Simulation summary

## ScMg₃₂Rh₃₁Si₃₂ in #8, without spin polarization
r²SCAN results
density: 5.50 g/cm³
cohesive energy: 4.65 eV/atom
states at Fermi level: 0.355 per eV per atom

## Sc₂PtGe in #11
r²SCAN results
density: 7.78 g/cm³
energy above competing phases: -25 meV/atom
cohesive energy: 5.55 eV/atom
states at Fermi level: 0.12 per eV per atom

## CrOCl in #59
r2SCAN+U+rVV10 results
density: 3.62 g/cm³
energy above competing phases: 24 meV/atom
experiment: density 3.5 g/cm³

## Y₃Cu₄InW₈O₃₂ in #5, without spin polarization
HSE06 results
density: 7.38 g/cm³

## Gd2MoO6 in I41/acd
r2SCAN+U results
density: 7.00 g/cm³
energy above competing phases: 11 meV/atom

## Ag₁₆Be₈Sn₈Te₃₂Cl in #8, without spin polarization
r2SCAN+rVV10 results
density: 5.90 g/cm³
cohesive energy: 3.11 eV/atom
states at Fermi level: 0.191 per eV per atom

## AgMgGaSe3 in C2221
r2SCAN+rVV10 results
density: 4.87 g/cm³
energy above competing phases: 16 meV/atom
cohesive energy: 3.51 eV/atom

## Y₃GeS₂ in #71
r²SCAN results
density: 4.91 g/cm³
energy above competing phases: -9 meV/atom
cohesive energy: 5.64 eV/atom
states at Fermi level: 0.26 per eV per atom